Simulation summary

With r²SCAN+rVV10, we obtain for W4Sn2TeS7Se4 in P1 (middle pair) a lattice constant a of 9.227 Å, a lattice constant b of 9.466 Å, a lattice constant c of 9.454 Å and a shortest distance between the two Te atoms of 3.818 Å.
Calculations on Ti4Nb3C3N4 in I4mm with r2SCAN yield a lattice constant a of 3.086 Å and a lattice constant c of 30.41 Å.
Calculations on the La_Hf defect (site 1 of 2) in Hf2ZrTaS8 in P2/m (1/4 substitution) with r²SCAN+D3(BJ) yield a lattice constant a of 6.357 Å, a lattice constant b of 3.654 Å, a lattice constant c of 11.47 Å, a mean distance from the doped site to its 6 nearest neighbours of 2.753 Å and a change in volume per atom of 2.784 %.
Calculations on the Pt_Rh defect in Li3RhH4 in Cmcm (1/8 substitution) with r2SCAN (remark: doubtful: two programs disagree under PBEsol) yield a lattice constant a of 3.807 Å.